We ran r2SCAN+rVV10 on RhBa6S2Cl3 (C2/m) and found that its theoretical electronic band gap is 0.00 eV. We ran DFT-HSE06 on Ce2CS (R-3m) and found that its theoretical electronic band gap is 0.09 eV. We ran DFT-HSE06 on Nd2NCl2F (Ibam) (remark: 4f levels left out) and found that its theoretical electronic band gap is 3.65 eV. When La2Sr2O5 (Cmce) is calculated with DFT-HSE06, the theoretical electronic band gap is 4.95 eV. We ran DFT-r2SCAN on Ge2OF5 (C2/m) and found that its theoretical electronic band gap is 4.25 eV. We ran r2SCAN+rVV10 on Sr6As2NS (P21/c) and found that its theoretical electronic band gap is 0.00 eV. When Ba3VO5 (P4/ncc) is calculated with DFT-HSE06, the theoretical electronic band gap is 2.53 eV. We ran DFT-HSE06 on CuSbS3 (R-3) and found that its theoretical electronic band gap is 0.87 eV. We ran DFT-HSE06 on Pt3CaGe2 (P6/mmm) and found that its theoretical electronic band gap is 0.00 eV. When CsYBe2Cl8 (R-3) is calculated with DFT-HSE06, the theoretical electronic band gap is 5.38 eV. We ran DFT-r2SCAN on Mg4NF5 (C2/m) and found that its theoretical electronic band gap is 2.71 eV. When Rb3Re2O8 (R-3m) is calculated with DFT-HSE06, the theoretical electronic band gap is 0.00 eV. When VO2F (P212121) is calculated with DFT-HSE06, the theoretical electronic band gap is 3.51 eV. We ran DFT-r2SCAN on Pt9MnTa2 (P4/mmm) and found that its theoretical electronic band gap is 0.00 eV. We ran DFT-HSE06 on CuSr2F6 (I4/mmm) and found that its theoretical electronic band gap is 3.66 eV. When Pd4LaSi12 (Im-3) is calculated with DFT-r2SCAN, the theoretical electronic band gap is 0.00 eV. We ran r2SCAN+rVV10 on YRbPo2 (R-3m) and found that its theoretical electronic band gap is 1.39 eV. When TcInSr2O6 (P21/c) is calculated with DFT-HSE06, the theoretical electronic band gap is 1.35 eV. We ran r2SCAN+rVV10 on Y4GaTe3 (P2/c) and found that its theoretical electronic band gap is 0.00 eV. When Al2Si2O9H4 (Cc) is calculated with DFT-HSE06, the theoretical electronic band gap is 7.17 eV. We ran DFT-HSE06 on SnMg4Ge (P4/mmm) and found that its theoretical electronic band gap is 0.29 eV. We ran DFT-HSE06 on Np2TlK3O9 (P-3m1) and found that its theoretical electronic band gap is 2.90 eV. When KLiSO4 (P63) is calculated with DFT-HSE06, the theoretical electronic band gap is 7.28 eV. When IrCuAc2O8 (P-1) is calculated with DFT-r2SCAN, the theoretical electronic band gap is 0.08 eV. We ran r2SCAN+rVV10 on Fr2TlYBr6 (Fm-3m) and found that its theoretical electronic band gap is 3.90 eV. When Zn2Hf2Sc (Cmcm) is calculated with DFT-r2SCAN, the theoretical electronic band gap is 0.00 eV. We ran DFT-HSE06 on PtNa6Ge2 (R-3m) and found that its theoretical electronic band gap is 0.00 eV. We ran DFT-HSE06 on YGdNa2O4 (I-4m2) and found that its theoretical electronic band gap is 5.67 eV. When cubic SnCsBr3 (Pm-3m) is calculated with DFT-HSE06, the theoretical electronic band gap is 0.68 eV. We ran DFT-HSE06 on FrCmTe2 (R-3m) and found that its theoretical electronic band gap is 1.97 eV. We ran GW (G0W0 from r2SCAN) on orthorhombic-I HfO2 (Pbca) and found that its theoretical electronic band gap is 6.42 eV. When HfO2 (amorphous) is measured, the band gap is 5.7 eV (electron energy loss spectroscopy). We ran DFT-HSE06 on La3GeTe2 (C2/c) and found that its theoretical electronic band gap is 0.00 eV.